Calculated properties

Task: estimate the GAM result for the B1 Ir4 Mg2 Sc2 (101) surface (space group I4/mmm, no. 139) (t$_{film}$ = 4.7 Å).
Answer: density of states N(E) averaged over approximately E$_F$ ± 0.2 eV 0.560 states/eV per atom

Q: What does LDA give for the Ge1 In1 Te2 (11$\bar{2}$0) surface (space group R$\bar{3}$m, no. 166) (t$_{film}$ = 4.3 Å)?
A: The density of states N(E) averaged over approximately E$_F$ ± 0.2 eV is 0.326 states/eV per atom.

Q: What does LDA give for the S1 Sb4 Sc5 (110) surface (space group I4/mmm, no. 139) (t$_{film}$ = 11.4 Å)?
A: The density of states N(E) averaged over approximately E$_F$ ± 0.2 eV is 0.288 states/eV per atom.

Q: What does HSEsol give for Dy1 Ge2 Mn2 (space group I4/mmm, no. 139)?
A: The density of states N(E) averaged over approximately E$_F$ ± 0.2 eV is 0.375 states/eV per atom, the degree of spin polarisation around E$_F$ is -36.44 % and the largest on-site spin moment is 5.062 μB.
Measurements on it find an ordered moment of 10.2 μB (for Dy).

Task: estimate the r2SCAN result for the Ba1 N3 V1 (100) surface (space group Cmcm, no. 63) (t$_{film}$ = 8.5 Å).
Answer: density of states N(E) averaged over approximately E$_F$ ± 0.2 eV 0.332 states/eV per atom, degree of spin polarisation around E$_F$ 10.52 % and largest on-site spin moment 0.901 μB

Q: What does r2SCAN give for Co2 Fe7 (space group P$\bar{3}$m1, no. 164)?
A: The density of states N(E) averaged over approximately E$_F$ ± 0.2 eV is 0.392 states/eV per atom, the degree of spin polarisation around E$_F$ is -36.67 % and the largest on-site spin moment is 2.880 μB.

Task: estimate the r2SCAN result for Al1 Cu5 (space group P$\bar{6}$2m, no. 189).
Answer: density of states N(E) averaged over approximately E$_F$ ± 0.2 eV 0.271 states/eV per atom

Q: What does PBEsol give for the Ag2 Pd1 Y3 (110) surface (space group P4/mmm, no. 123) (t$_{film}$ = 7.5 Å)?
A: The density of states N(E) averaged over approximately E$_F$ ± 0.2 eV is 0.856 states/eV per atom.

Task: estimate the r2SCAN+SOC result for the Bi1 Ca1 Rh1 (100) surface (space group Pnma, no. 62) (t$_{film}$ = 10.9 Å).
Answer: density of states N(E) averaged over approximately E$_F$ ± 0.2 eV 0.503 states/eV per atom

Task: estimate the r2SCAN result for the Ca1 Cu2 La2 O6 (101) surface (space group I4/mmm, no. 139) (t$_{film}$ = 3.7 Å).
Answer: density of states N(E) averaged over approximately E$_F$ ± 0.2 eV 0.414 states/eV per atom

Task: estimate the PBEsol result for the (10-10) surface of Pd2Te3 (space group P-3m1) (3.5 Å film).
Answer: density of states N(E) averaged over approximately E$_F$ ± 0.2 eV 0.282 states/eV per atom

Task: estimate the PBEsol result for the N1 Sn1 Ti2 (11$\bar{2}$0) surface (space group R3m, no. 160) (t$_{film}$ = 6.1 Å).
Answer: density of states N(E) averaged over approximately E$_F$ ± 0.2 eV 0.591 states/eV per atom